According to rVV10, a free-standing 2D crystal of SnGe2Te3 (P3m1, No. 156) (2-layer) has a cleavage energy Ecl of 1.04 J m⁻².

According to r2SCAN+D3(BJ), a sheet of WMoS2Se2 (P2/m) (2 layers) has a cleavage energy Ecl of 0.49 J m⁻².

According to r2SCAN+D3(BJ)-ATM, a free-standing 2D crystal of ZrSe2 (zirconium(IV) selenide) (R-3m, No. 166) (2-layer) has a cleavage energy Ecl of 0.26 J m⁻².

According to r2SCAN+D3(BJ), a free-standing 2D crystal of SbSe2 (R-3m, No. 166) (4-layer) has a cleavage energy Ecl of 0.37 J m⁻².

At the r2SCAN+D3(BJ) level, a free-standing 2D crystal of GaAlSeS (P3m1, No. 156) (4-layer) shows a cleavage energy Ecl of 0.31 J m⁻².

At the rev-vdW-DF2 level, a free-standing 2D crystal of Ge2SSe (Pmc21, No. 26) (3-layer) shows a cleavage energy Ecl of 0.51 J m⁻².

At the rVV10 level, a sheet of InCrS3 (Cmc21) (2 layers) shows a cleavage energy Ecl of 0.44 J m⁻².

According to r2SCAN+rVV10, a free-standing 2D crystal of TlCrO2Cl2 (Pmm2, No. 25) (2-layer) has a cleavage energy Ecl of 0.27 J m⁻².

According to optB88-vdW, a free-standing 2D crystal of HfTiTe4 (P2/m, No. 10) (layer count 1) has a cleavage energy Ecl of 0.38 J m⁻².

At the rev-vdW-DF2 level, a free-standing 2D crystal of Ag2TeCl6 (R-3, No. 148) (layer count 1) shows a cleavage energy Ecl of 0.21 J m⁻².

According to rVV10, a free-standing 2D crystal of Pt4S3Se3Te2 (Cm, No. 8) (2-layer) has a cleavage energy Ecl of 0.59 J m⁻².

According to LDA, a free-standing 2D crystal of CaSb2O4 (C2/m, No. 12) (layer count 1) has a cleavage energy Ecl of 0.22 J m⁻².

At the r2SCAN+D3(BJ) level, a free-standing 2D crystal of HfTeSe4 (P2/m, No. 10) (2-layer) shows a cleavage energy Ecl of 0.33 J m⁻².

According to r2SCAN+D3(BJ), a free-standing 2D crystal of ZrTiTe4 (C2/m, No. 12) (2-layer) (remark: doubtful: two programs disagree under rev-vdW-DF2) has a cleavage energy Ecl of 0.39 J m⁻².

According to rVV10, a free-standing 2D crystal of MnS2 (manganese disulphide) (R-3m, No. 166) (layer count 1) has a cleavage energy Ecl of 0.31 J m⁻².

According to r2SCAN+rVV10, a free-standing 2D crystal of SnS2 (stannic sulfide) (R-3m, No. 166) (layer count 1) has a cleavage energy Ecl of 0.26 J m⁻².

According to HSE06+D3, a free-standing 2D crystal of MoSSe (R3m, No. 160) (layer count 1) has a cleavage energy Ecl of 0.34 J m⁻².

According to PET-OMat-S+D3(BJ) (machine-learned potential), a free-standing 2D crystal of InGa3Se3S (Pm, No. 6) (layer count 1) has a cleavage energy Ecl of 0.29 J m⁻².

At the PET-MAD-S 1.6+D3(BJ) (machine-learned potential) level, a free-standing 2D crystal of 1T-hafnium(IV) selenide (4-layer) shows a cleavage energy Ecl of 0.34 J m⁻².

At the HSE06+D3 level, a free-standing 2D crystal of WMoS3Se (P2/m, No. 10) (2-layer) shows a cleavage energy Ecl of 0.37 J m⁻².

At the LDA level, a sheet of MnPt3O8 (R-3m) (1 layer) (remark: not the ground state) shows a cleavage energy Ecl of 0.18 J m⁻².

At the rVV10 level, a free-standing 2D crystal of Te2Se (P63mc, No. 186) (4-layer) shows a cleavage energy Ecl of 0.53 J m⁻².

At the rev-vdW-DF2 level, a sheet of AlGeTe3 (Cmc21) (1 layer) shows a cleavage energy Ecl of 0.29 J m⁻².

According to PET-OMAD-S+D3(BJ) (machine-learned potential), a free-standing 2D crystal of WSTe (Pmma, No. 51) (3-layer) has a cleavage energy Ecl of 0.96 J m⁻².